First-principles data

In<sub>4</sub>BSb<sub>5</sub> (No. 44), biaxially strained by +0.5% in the (001) plane / GGA-PBEsol (remark: without LO-TO splitting) / highest zone-center phonon: 523 cm⁻¹
Mg<sub>2</sub>CdHgTe<sub>4</sub> (No. 6) / GGA-PBEsol / longitudinal speed of sound in a polycrystal: 2.458 km/s / transverse speed of sound in a polycrystal: 1.305 km/s / elastic Debye temperature: 134.8 K
Ta<sub>5</sub>V (No. 65), biaxially strained by +1.5% in the (010) plane / GGA-PBEsol (remark: without LO-TO splitting) / highest zone-center phonon: 213 cm⁻¹
Ca<sub>2</sub>Bi<sub>3</sub> (No. 71) / HSE06 / density of states within about 0.2 eV of the Fermi level: 0.347 states/eV per atom
SnPb<sub>2</sub>SiO<sub>8</sub> (No. 65) / r²SCAN (remark: doubtful: the gap is so narrow that the bands may be inverted) / electron effective mass: 0.14 electron masses
Pd<sub>2</sub>AgZn (No. 225) / MS2 / density of states within about 0.2 eV of the Fermi level: 0.177 states/eV per atom / mean Fermi velocity: 9.902 10⁵ m/s
BeZnS2 (P-4m2) / SG4 / lowest optical phonon at the zone centre (negative if imaginary): 139.0 cm⁻¹
SrYB2O6 (R-3) / HSE06 (remark: doubtful: the average over energy may be far from the value at the Fermi level itself, and can even change the other way) / density of states within about 0.2 eV of the Fermi level: 0.630 states/eV per atom
Ti<sub>3</sub>Mo<sub>3</sub>PtAl (No. 146) / TM / formation energy: -0.38 eV per atom
Cd3Zn2Se2Te3 (Imm2) / GGA-PBEsol / volume: 29.1 Å³ per atom
TaW<sub>5</sub> (No. 65) / r²SCAN / volume: 16.2 Å³ per atom
BaB<sub>2</sub>HfO<sub>6</sub> (No. 148), -1% strain applied along the [11-20] axis / GGA-PBEsol (remark: without LO-TO splitting) / highest zone-center phonon: 1255 cm⁻¹
ordered CdI<sub>0.5</sub>Cl<sub>1.5</sub> (No. 8) / r2SCAN+rVV10 / formation energy: -1.29 eV per atom
galena (PbS) (No. 225), -0.5% strain applied along the [110] axis / MACE-MPA-0 (machine-learned potential) / energy relative to the unstrained cell: 0.109 meV/atom / uniaxial stress, positive in tension: -0.258 GPa
Sb<sub>2</sub>ScAlO<sub>6</sub> (No. 160), +0.75% shear, axes [1-100] and [0001] / HSE06 / calculated smallest direct gap: 4.466 eV
ordered ZnS<sub>0.5</sub>Te<sub>0.5</sub> (No. 160), +5.4% shear, axes [0001] and [1-100] / PET-OMat-S (machine-learned potential) / lowest optical phonon at the zone centre (negative if imaginary): 34.73 cm⁻¹
Hf<sub>3</sub>NbCN<sub>2</sub> (No. 107) / r²SCAN / resistivity from phonons at 300 K (in the basal plane): 43.14 μΩ cm / resistivity from phonons at 300 K (along c): 42.06 μΩ cm / electron-phonon coupling constant λ: 0.520 / electrons' mean free path at 300 K: 4.133 nm
TaVPt<sub>6</sub> (No. 65) / PBEsol+DMFT / largest lasting moment of a d shell in the paramagnet: 0.707 μB / largest instantaneous moment of a d shell: 2.001 μB / mass enhancement of the quasiparticles: 1.347
Sr2Si3Al (P-6m2) / r²SCAN / Drude plasma energy (mean over directions): 4.635 eV / Drude plasma energy (in the basal plane): 5.341 eV / Drude plasma energy (along c): 2.718 eV / resistivity times mean free path, ρλ (mean over directions): 16.59 10⁻¹⁶ Ω m² / resistivity times mean free path, ρλ (in the basal plane): 12.82 10⁻¹⁶ Ω m² / resistivity times mean free path, ρλ (along c): 40.27 10⁻¹⁶ Ω m²
Heusler HfCu<sub>2</sub>Al (No. 225) / GGA-PBEsol / phonon-limited resistivity at 300 K: 13.4 μΩ cm
La<sub>3</sub>Ga<sub>2</sub> (No. 139) / AM05 / density of states within about 0.2 eV of the Fermi level: 1.074 states/eV per atom
RbNaZnS2 (C2/c), +1.8% shear strain between [010] and [100] / GGA-PBEsol / calculated smallest direct gap: 2.305 eV
Y<sub>2</sub>RuNi (No. 123) / PBEsol+SOC / density of states within about 0.4 eV of the Fermi level: 0.490 states/eV per atom
Sr<sub>2</sub>MgTe<sub>3</sub> (No. 164) / GGA-PBEsol / lowest optical phonon at the zone centre (negative if imaginary): 61.43 cm⁻¹ / mean electronic relative permittivity: 7.029 / mean lattice thermal conductivity at 300 K: 2.340 W/(m K) / lattice thermal conductivity across the c axis at 300 K: 2.070 W/(m K) / lattice thermal conductivity along the c axis at 300 K: 2.881 W/(m K) / mean lattice thermal conductivity at 300 K with a single isotope of each element: 2.368 W/(m K)
Pd<sub>3</sub>IrGeSi<sub>3</sub> (No. 146) / r²SCAN / density of states within about 0.2 eV of the Fermi level: 0.319 states/eV per atom
hcp Ni (No. 194) / HSE06 (remark: doubtful: the cell isn't fully relaxed) / magnetic moment: 0.86 μB per atom; vs experiment: Ni (Fm-3m): saturation moment per atom = 0.6 μB (bulk value)
Ta2Ru (P4/mmm) / MS0 / formation energy: -0.30 eV per atom
WVSi<sub>2</sub> (No. 187) / BEEF-vdW / lowest optical phonon at the zone centre (negative if imaginary): 170.6 cm⁻¹
Y<sub>4</sub>Rh<sub>4</sub>PbSi<sub>3</sub> (No. 107) / PET-OMat-S (machine-learned potential) / formation energy: -0.86 eV per atom
hcp Mg (P63/mmc) / HSE06 / density of states within about 0.4 eV of the Fermi level: 0.328 states/eV per atom
PbGe<sub>8</sub>Si<sub>3</sub> (No. 156), +2.25% shear, axes [1-100] and [11-20] / SOGGA / energy relative to the unstrained cell: 1.121 meV/atom / shear stress: 0.778 GPa
Ag<sub>5</sub>Y (No. 123) / r2SCAN+SOC / volume: 19.4 Å³ per atom